{"formula": "K3V4F13", "sg": "I4/mmm", "xc": "r2SCAN+U", "ΔEf [eV/atom]": -3.09}
{"formula": "CsCuCl2", "sg": "Amm2", "xc": "r2SCAN+rVV10", "ΔEf [eV/atom]": -1.44}
{"formula": "Al2Be2MgC3", "sg": "P-3m1, no. 164", "xc": "r2SCAN meta-GGA", "ΔEf [eV/atom]": -0.07}
{"formula": "CuCs5O2Se", "sg": "P4/mmm, no. 123", "xc": "r2SCAN+rVV10", "ΔEf [eV/atom]": -1.23}
{"formula": "FeO", "sg": "Cccm, no. 66", "xc": "r2SCAN+U", "ΔEf [eV/atom]": -1.36, "experiment": "FeO (wüstite, Fm-3m): formation enthalpy -272 kJ/mol (298.15 K, actual composition about Fe0.95O)"}
{"formula": "Na3Li2PdBi2", "sg": "P-4m2", "xc": "r2SCAN meta-GGA", "ΔEf [eV/atom]": -0.43}
{"formula": "SrLaNiO4", "sg": "Cmmm", "xc": "r2SCAN meta-GGA", "ΔEf [eV/atom]": -2.66}
{"formula": "Mo2TaCuS6", "sg": "P63/mcm, no. 193", "xc": "DFT (PBE)", "ΔEf [eV/atom]": -0.83}
{"formula": "ThIBr", "sg": "P63/mmc, no. 194", "xc": "r2SCAN+rVV10", "ΔEf [eV/atom]": -1.43}
{"formula": "VCu2CsSe4", "sg": "Ama2, no. 40", "xc": "DFT (PBE)", "ΔEf [eV/atom]": -0.74}
{"formula": "Rh2TeBr5", "sg": "C2/m, no. 12", "xc": "r2SCAN+D4", "ΔEf [eV/atom]": -0.53}
{"formula": "CdSrSiS4", "sg": "I-4, no. 82", "xc": "r2SCAN+rVV10", "ΔEf [eV/atom]": -1.30}